elemental rhodium (Rh) (No. 225), freestanding (110) thin film (t = 1.21 nm), 9 atomic layers, with 9.8 N atoms/nm² adsorbed in an ordered layer on the top face; DFT-r2SCAN (remark: magnetic here, unlike the bulk, perhaps spuriously); height of N above the film's highest atom: -0.12 Å; shortest distance from adsorbed N to Rh: 1.91 Å